Simulation summary

With r2SCAN+U, we obtain for Cu2Ni4(TeO6)(TeO3)2 [#18] a magnetization M of 0.00 Bohr magnetons per atom.
With r2SCAN, we obtain for the (20-21) surface of Fe2As [P-62m] a surface energy σ of 0.60 J/m2.
With r2SCAN, we obtain for a Ni2Zn2Ge(01-11) slab [#164] (ISPIN = 1) a WF of 4.48 eV.
Calculations on Zr5Cd2PbB8 [#156] with r2SCAN yield a Wulff-averaged surface energy of 1.05 J/m2, a Wulff area fraction of the main facet family of 68 %, a Wulff shape flatness of 3.97, an elongation of the equilibrium crystal habit of 1, a Wadell sphericity of the Wulff polyhedron of 0.67 and an E_f of a 5 nm nanoparticle of -0.646 eV/atom.
As measured, Sb2Te3 (R-3m) has a density of 6.44 g/cm³ (tetradymite) and a cohesive energy of 2.53 eV per atom (heats of formation). With r2SCAN+rVV10, we obtain for rhombohedral Sb2Te3 [R-3m] a crystallographic density Dx of 6.33 g cm⁻³, a decomposition energy (negative if stable) of -36 meV atom⁻¹ and a cohesive energy of the solid of 2.75 eV/atom.
Calculations on a Li3Ti3Ta5Ir8Si8(010) slab [#25] with r2SCAN yield a surface energy σ of 2.79 J/m2.
Calculations on MgSi24As28 [#12] with r2SCAN+rVV10 yield a crystallographic density Dx of 3.88 g cm⁻³, a decomposition energy (negative if stable) of 48 meV atom⁻¹ and a cohesive energy of the solid of 3.92 eV/atom.
With HSE06, we obtain for CsHTe [#52] a formation enthalpy of -0.64 eV/atom.